First-principles data

formula	case	functional	remark	binding energy (positive if bound) relative to interstitial H 5.1 Å into the GaN (Fermi level at the VBM of GaN) [eV]	binding energy (positive if bound) relative to interstitial H 5.1 Å into the GaN (Fermi level at mid-gap of GaN) [eV]
N vacancy with added H near the HfO2/GaN(0001) interface	1.5 Å into the GaN from interface 1, the Ga face, (0001), of GaN against HfO2	DFT-HSE06	one site in one model; the defect moves or rebonds away from this site; includes a wider rearrangement of the stack; the passivant doesn't stay bonded at the defect; its depth differs with its charge; not checked against measurements	1.41	1.41